Calculations on tetragonal Hg3S2Se [I-4m2, tetragonal] with PBE+D3(BJ) (remark: without LO-TO splitting) yield a highest optical phonon frequency at Γ of 255 cm⁻¹.
With DFT-PBEsol, we obtain for hexagonal CaCuSi [P-62m, hexagonal] (remark: without LO-TO splitting) a highest optical phonon frequency at Γ of 350 cm⁻¹.
Calculations on HfTiO4 [P-4m2] with DFT-PBEsol (remark: without LO-TO splitting) yield a highest optical phonon frequency at Γ of 701 cm⁻¹.
With SevenNet-l3i5 (machine-learned potential), we obtain for trigonal Cr3NiAs4 [P-3m1, trigonal] (remark: without LO-TO splitting) a highest optical phonon frequency at Γ of 244 cm⁻¹.
With PET-OMat-S (machine-learned potential), we obtain for orthorhombic Cs2Ge2Br3I3 [Pmmm, orthorhombic] (remark: without LO-TO splitting) a highest optical phonon frequency at Γ of 126 cm⁻¹.
With PET-MAD-S 1.6 (machine-learned potential), we obtain for monoclinic Sr4AlNbO8 [C2/m, monoclinic] (remark: without LO-TO splitting) a highest optical phonon frequency at Γ of 760 cm⁻¹.
Calculations on rhombohedral Cs2BiPb3 [R-3m, rhombohedral] with SevenNet-l3i5 (machine-learned potential) (remark: without LO-TO splitting) yield a highest optical phonon frequency at Γ of 60 cm⁻¹.
With MACE-MPA-0 (machine-learned potential), we obtain for orthorhombic Ge2BiTaO6 [Amm2, orthorhombic] (remark: without LO-TO splitting) a highest optical phonon frequency at Γ of 755 cm⁻¹.